First-principles data

Task: estimate the rev-vdW-DF2 result for splitting of chemisorbed CH3OH into adsorbed CH3O and a hydrogen adatom on Si-terminated NiSi2(111) (remark: this method missed its lab check).
Answer: barrier height from the adsorbed reactant to the transition state 0.42 eV and apparent activation energy relative to the gas-phase reactant -0.06 eV